the reaction Mo((CH3)3CN)2* → Mo(CH3C(CH2)(CH3)N)((CH3)3CN)* + H* on Mo(110) was studied in RPBE//rev-vdW-DF2 (remark: this method puts whole depositions too far uphill; a ligand is bound by another atom than usual), where its ΔE$_r$ (each adsorbed species calculated separately) equals -0.53 eV. Within PBE0-D3(BJ)//ωB97X-D3(BJ), gaseous Mo(iPrCp)⁻ (septet, anion of: (isopropylcyclopentadienyl)molybdenum) (remark: the singlet is spin-contaminated, so the true gap may differ much) is found to have an electronic energy of the singlet relative to the septet of 0.71 eV. Within G0W0@r2SCAN + r2SCAN relaxation energies, C$_\text{O}$ in ferroelectric orthorhombic HfO$_2$ (at the 4a Wyckoff position with 4 Hf + 3 O neighbours, average distance 2.33 Å) (remark: the host's gap may be too narrow; not converged with the cell's size; not checked against measurements) is found to have a transition level ε(2−/−) measured from the VBM of 3.20 eV. Within PBE0-D3(BJ), the gas-phase reaction AlEt2Cl + NH3 → AlEtCl(NH2) + C2H6 (remark: not checked against measurements) is found to have a ΔH$_{rxn}$ at 298 K of -98.2 kJ/mol and a reaction entropy change at 298 K, 1 bar of -1 J/(mol K). Within B3LYP-D4/C-PCM, the second intermediate in the aqueous cleavage of the Si-N bond of Si(NH2)2F-NHSiH3 (a cluster model of silicon nitride) by water (1 further explicit water, in pure water, associative path; at this point: adduct) is found to have a Si–N(leaving group) distance of 1.970 Å, a Si–O distance to the incoming group of 1.634 Å and an angle of the new bond relative to the bond to the leaving group of 93 deg. Y$_\text{Al}$ in Al$_7$BN$_8$ (No. 8) (ordered alloy, Wyckoff position 4b, coordinated by 4 N at an average distance of 1.90 Å) was studied in DD-RSH-CAM, where its nearest-neighbour distance d$_{NN}$ of Y (neighbour: N), charge -2 equals 2.19 Å and its distance of the Y atom from the lattice site, charge -2 equals 0.15 Å. Within PBEsol on HSE06 geometries, Au on Si's site next to C on Si's site in diamond cubic Si (Fd-3m) (charge 0, spin 1/2, about Cs symmetry, nucleus: Si with 4 Si at 2.35 to 2.38 Å, 7.63 Å from the atom with the most spin, mean of 2 alike) is found to have a spin-up minus spin-down electron count in the atom's Voronoi cell of 0.017 electrons. Diffusion of the Cu$_\text{Ca}$-V$_\text{Ca}$ complex in CaF$_2$ (No. 225) (path: the lowest for long-range travel, charge -2) was studied in DFT-PBEsol (remark: a rival form or path lies close; the supercell may bias an open shell's anisotropy; not checked against measurements), where its lowest principal component of the activation elastic dipole tensor, transition state minus the orientation average of the ground state (positive if the crystal expands) equals -0.8 eV, its middle principal value of the elastic dipole difference between the transition state and the orientational average of the ground state, positive for expansion equals 5.2 eV and its largest principal value of the saddle-point elastic dipole tensor relative to the orientationally averaged ground-state dipole tensor (positive for lattice expansion) equals 13.3 eV. Ge replacing Ga, plus added H, near the interface of an amorphous SiO$_2$ layer on amorphous InGaZnO$_4$ (a-InGaZnO$_4$ side of interface 1, d = 2.5 Å) was studied in DFT-r2SCAN (remark: one site in one model; shallow levels aren't counted), where its thermodynamically stable charge state for all Fermi levels in the gap of amorphous InGaZnO$_4$ equals 2 e. Mg$_\text{B}$ in BN (No. 216) (1×10²⁰ cm⁻³ of defects in the -1 charge state, neglecting phonon-carrier scattering) was studied in PBEsol (partly with r2SCAN force constants) + T-matrix and Boltzmann transport (remark: the same calculation in r2SCAN missed its lab check on dopants that give free carriers), where its average inverse relaxation time for phonon-defect scattering at 3 THz (mass term only) equals 0.028 ns⁻¹, its average inverse relaxation time for phonon-defect scattering at 4 THz (mass term only) equals 0.096 ns⁻¹, its average inverse relaxation time for phonon-defect scattering at 6 THz (mass term only) equals 0.60 ns⁻¹, its average inverse relaxation time for phonon-defect scattering at 8 THz (mass term only) equals 2.6 ns⁻¹, its average inverse relaxation time for phonon-defect scattering at 12 THz (mass term only) equals 35 ns⁻¹ and its average inverse relaxation time for phonon-defect scattering at 16 THz (mass term only) equals 63 ns⁻¹. Within HSE06-D3(BJ)//r2SCAN+rVV10, the reaction In(CH3)2* + F* → In vacancy + InF(CH3)2(g) at a top In atom (originally bonded to 3 O and 3 F) on fluorinated In$_2$O$_3$(111) surface of the bixbyite phase at a F coverage of 3.4 nm⁻² (simulation cell with a 1.78 nm² cross-section parallel to the surface) (remark: not checked against measurements; a state may be metastable) is found to have a desorption energy of the volatile etch product of 2.49 eV. a two-layer WSe$_2$/MoSSe heterostack (bottom to top: WSe$_2$, then Se-Mo-S, on sites AbA CaC) (atomic planes listed from the bottom, A/B/C for anions, layers strained to share one in-plane unit cell) was studied in r2SCAN+rVV10 (remark: not checked against measurements), where its valence band maximum at the Γ point with respect to the top-surface vacuum level equals -5.993 eV, its fraction of the VBM state localized on layer 1 from the bottom equals 31 %, its fraction of the VBM state localized on layer 2 from the bottom equals 69 %, its CBM energy at the K point referenced to the top-surface vacuum level equals -4.727 eV, its layer-projected weight of the conduction band minimum (CBM) on layer 1 from the bottom equals 0.00 % and its layer-projected weight of the conduction band minimum (CBM) on layer 2 from the bottom equals 100 %. The reaction O-Mo(NMe2)3* → O-Mo(NMe2)(NMeCH2)* + HNMe2 (hydrogen transfer between ligands; following O-H* + Mo(NMe2)4 → O-Mo(NMe2)3* + HNMe2; the grafted Mo is bonded to one O of the surface) on α-cristobalite SiO$_2$(101) surface with a single-silanol density of 4.9 nm⁻² (cell cross-section 1.63 nm² parallel to the surface) was studied in HSE06-D3(BJ)//r2SCAN+rVV10 (remark: not checked against measurements), where its overall reaction energy, products separated equals 1.36 eV, its ΔE$_{rxn}$ (adsorbed products, before desorption) equals 0.60 eV and its energy cost of desorbing the gaseous product from the surface equals 0.76 eV. The reaction aniline → NHPh* + H* (by N-H scission, opening one of the surface's Si-N bonds) on β-Si$_3$N$_4$(0001) with a mixed termination of Si-H at 6.0 nm⁻² and NH at 6.0 nm⁻² (cell footprint 1.50 nm²) was studied in ωB97M-V//r2SCAN+rVV10 (remark: not checked against measurements), where its ΔE$_{rxn}$ (separated reactants → adsorbed products) equals 1.05 eV. Within rev-vdW-DF2, the elementary step acac* + N$_2$H$_4$* -> Hacac* + NH$_2$NH* on the Ru(10$\bar{1}$1) surface (Hacac: acetylacetone (enol), acac: acetylacetonate) (remark: not checked against measurements) is found to have a ΔE$_r$ (each adsorbed species calculated separately) of -0.02 eV. the gas-phase ion-pair formation e⁻ + BCl2(NMe2) → BCl2⁺ + NMe2⁻ + e⁻ was studied in r2SCAN-D4//ωB97X-D3(BJ) (remark: not checked against measurements), where its thermochemical threshold at 0 K equals 12.03 eV. Within RPBE, Ga$_\text{Ni}$ in B2 NiAl (No. 221) (remark: not checked against measurements) is found to have a one third of the trace of the isotropic elastic dipole tensor, Tr(P)/3 (positive if the defect expands the lattice) of 6.7 eV. An O atom (bonded to 1 In and 3 Zn; 2.55 Å from the defect) at an O vacancy holding one H (charge -1; as H on metal; the missing O was bonded to 1 In and 3 Zn; nearest metals Zn at 1.5 Å, Zn at 2.0 Å, Zn at 2.1 Å, In at 2.1 Å and In at 3.5 Å) in non-crystalline In-Zn oxide of metal composition In:Zn = 1:3 was studied in HSE06 on r2SCAN geometries (remark: such values missed their lab check; a learned potential made the glass; it may ionize in a larger cell; metals trap two of the electrons, and in HSE06 such forms are almost never as stable as charge +1), where its ¹⁷O quadrupole coupling constant (C_Q) equals 3.19 MHz. Within r2SCAN on HSE06 geometries, the (H$_\text{i}$–V$_\text{Si}$) defect complex in 3C-SiC (3C polytype, charge -1, spin 1, about C3v symmetry, nucleus: Si with 4 C at 1.83 to 1.91 Å, 1.83 Å from the atom with the most spin, mean of 3 alike) (remark: the isotropic part lacks core polarization) is found to have an isotropic hyperfine constant a(²⁹Si) of 12.5 MHz and an A$_{dip}$(²⁹Si) (A∥ = A$_{iso}$ + 2A_dip) of 0.08 MHz. the (11-20) twin boundary in WC-type WC was studied in PBEsol + spin-orbit coupling + Landauer transport (remark: the same calculation in r2SCAN missed its lab check on pure metals' clean boundaries), where its resistance-area product equals 17.3 fΩ m², its mean electron reflection probability equals 82.5 % and its specific Landauer conductance (per unit area) equals 0.04767 ×10¹⁵ S/m². Within r2SCAN+rVV10, W$_\text{i}$ in ordered InAs$_{0.25}$P$_{0.75}$ (No. 215) (alloy with ordered site occupancies) is found to have a Bader charge on W for defect charge state q = +3 of 0.82 e and a Bader charge on W for defect charge state q = 0 of 0.58 e. a two-atom system of uncharged Co and Rb in free space (pair energy minus the sum of the isolated-atom energies, lowest state found) was studied in scalar-relativistic MP2 (remark: not checked against measurements), where its interaction energy at a separation of 0.35 Å equals 4475.2 eV, its interaction energy at a separation of 0.4 Å equals 3082.1 eV, its interaction energy at a separation of 0.45 Å equals 2210.7 eV, its interaction energy at a separation of 0.5 Å equals 1618.0 eV, its interaction energy at a separation of 0.6 Å equals 905.7 eV and its interaction energy at a separation of 0.7 Å equals 529.1 eV. Within DFT-r2SCAN, the hcp Ru(0001) / 7.1 N atoms per nm² / fcc Rh(111) junction (bottom-to-top order, ≤0.3% strain, close-packed directions aligned) (remark: this method missed its lab check; an idealized interface; it has moments that may be an artifact) is found to have a work of separation along the weakest cleavage plane of 2.87 J/m2. A Si atom (bonded to 4 Si at 2.39 to 2.55 Å; 0.8 Å from the defect's centre; 4.2 Å into the Si from the interface) at a Si vacancy (charge -1; spin moment 1 μB; 4.8 Å into the Si from the interface) in a stack of model 3 of the SiO$_2$/Si(001) interface was studied in PBEsol ΔSCF on HSE06 geometries (remark: atoms' shifts narrowly missed their lab check; one small model of the interface; atoms move off their sites; the frozen core made Si's shifts 12% too large in test molecules), where its ΔE$_B$^initial(Si 2p) vs. the same atom without the defect equals 0.49 eV and its contribution of final-state screening to the silicon 2p XPS shift compared with the same atom without the defect equals -0.28 eV. Al(CH$_3$CH(CH$_2$)CH$_3$)2Cl* on Al-terminated RuAl(100) was studied in r2SCAN+rVV10//rev-vdW-DF2 (remark: the same calculation in rev-vdW-DF2 missed its lab check on binding energies), where its Gibbs free energy change on adsorption (harmonic) at 200 °C and 10 Pa equals -0.69 eV, its Gibbs free energy change on adsorption (harmonic) at 300 °C and 10 Pa equals -0.38 eV and its Gibbs free energy change on adsorption (harmonic) at 400 °C and 10 Pa equals -0.08 eV. Within DFT-r2SCAN, wurtzite-type AlN with calcium substituted on 8.33% and zirconium on 8.33% of the cation sites ((0001) film, in-plane biaxial strain +2%, a single quasi-random Al$_{40}$Ca$_4$Zr$_4$N$_{48}$ configuration) (remark: not checked against measurements) is found to have a stiffened longitudinal acoustic velocity along c of 9.20 km s⁻¹. the bond scission of adsorbed Ir(C$_2$H$_5$)(CO)$_3$ that gives Ir(C$_2$H$_4$)(CO)$_3$* and H* on iridium (111) was studied in optB88-vdW//rev-vdW-DF2 (remark: the same calculation in rev-vdW-DF2 missed its lab check; a ligand is bound by another atom than usual; only an estimate, as no saddle converged; further bonds break past the saddle), where its E$_{TS}$ − E$_{IS}$, with the adsorbed reactant as initial state equals 0.43 eV. Within DFT-PBEsol, Y$_2$ReC$_2$ (No. 62) (geometry optimized at the r²SCAN level, axis convention b < a < c) is found to have an a-axis ρ₀λ figure of merit in the constant-mean-free-path approximation of 20.4 ×10⁻¹⁶ Ω m², a product of bulk resistivity and electron mean free path for current along b, with constant mean free path of 31.0 ×10⁻¹⁶ Ω m², a c-axis ρ₀λ figure of merit in the constant-mean-free-path approximation of 32.6 ×10⁻¹⁶ Ω m² and a resistivity-mean free path product ρλ in the constant-λ approximation (from the orientationally averaged conductivity) of 26.8 ×10⁻¹⁶ Ω m². Within DFT-HSE06, an O vacancy (charge +1; the missing O was bonded to 1 In, 1 Ga and 1 Zn; nearest metals Zn at 1.7 Å, Ga at 1.9 Å, In at 2.7 Å, Zn at 3.3 Å and Zn at 3.3 Å) in amorphous InGaZnO_x (In/Ga/Zn molar ratio 5/1/6) (remark: not checked against measurements; a learned potential made the glass; it may ionize in a larger cell) is found to have an energy with respect to the mean of the two adjacent charge states (positive means this state is never stable) of 0.59 eV. wurtzite-type AlN with dysprosium substituted on 33.3% of the cation sites (fully relaxed, single Al$_{32}$Dy$_{16}$N$_{48}$ SQS) was studied in DFT-r2SCAN (remark: not checked against measurements), where its lattice parameter a equals 3.346 Å and its lattice parameter c equals 5.205 Å. Within r2SCAN+rVV10, ZB AlN containing 25% magnesium and 8.33% molybdenum (cation basis) (fully relaxed, single Al$_{32}$Mg$_{12}$Mo$_4$N$_{48}$ SQS) (remark: not checked against measurements) is found to have a lattice parameter a of 4.478 Å. Within r2SCAN+rVV10, Nb$_\text{Mo}$ in 2H-MoS$_2$ (No. 194) is found to have a Bader charge on Nb for defect charge state q = -1 of 1.68 e.